DFT results

formula; symmetry; system; method; average volume per atom [A^3/atom]
zirconium molybdenum chromium nitride (Zr₂Mo₅CrN₈); P2/m, #10; at a pressure of 9 GPa; r²SCAN; 10.0
SrCaTi2O6; Pmm2; -; MACE-MPA-0 (machine-learned potential); 12.2
CdZnTe2; P-4m2; -1.5% uniaxial strain along [100]; bond-order (force field); 30.4
CoAsP; P2₁, #4; (001) in-plane biaxial strain of -2.4%; PET-OMat-S (machine-learned potential); 13.9
Zr2Ti2NbN5; Immm; -1.5% biaxial strain in the (100) plane; vdW-DF-cx; 10.6
W2MoO9; P4/mmm; at 3 GPa; PBE; 13.9
WNbCo₆ intermetallic; P4/mmm, #123; (001) in-plane biaxial strain of +3.6%; PET-MAD-S 1.6 (machine-learned potential); 11.9
yttrium lutetium oxide (YLuO₃); Pm-3m, #221; -; MACE-MPA-0 (machine-learned potential); 14.8